Calculated properties

When Pd5PtGe3 (space group Amm2) is calculated with PBEsol (remark: doubtful: it includes the strain energy of another functional's geometry), the E_mix (ref. Pt2Ge and Pd2Ge, both P-62m) is -15.35 meV per atom.